First-principles data

At the HSE06+D3(BJ) level, GaGe₂InTe₆ (P312) shows a ΔE_mix vs. P3̄1m InGeTe₃ and P3̄1m GaGeTe₃ of 1.909 meV/atom.